Q: What does HSE06 hybrid DFT give for BaMoO4 (I41/a) (on the lattice of PbMoO4)?
A: The calculated band gap is 5.55 eV.
In the lab, unstrained BaMoO4 (scheelite, I41/a) shows an optical gap of 4.3 eV (powder, solid-state synthesis at 900 C, crystallite size 154 nm, UV-Vis absorption).

Task: estimate the DFT (PBEsol) result for potassium scandium hafnium oxide (KScHf₂O₆) (Imm2).
Answer: calculated band gap 3.87 eV

Task: estimate the PET-OMat-S (machine-learned potential) result for hafnium tantalum nitride (HfTa₂N) (P4/nmm).
Answer: bulk modulus 205 GPa

Task: estimate the DFT (PBEsol) result for the Zr-Mn-Au compound ZrMnAu₄ (C2/m).
Answer: energy of formation -0.34 eV/atom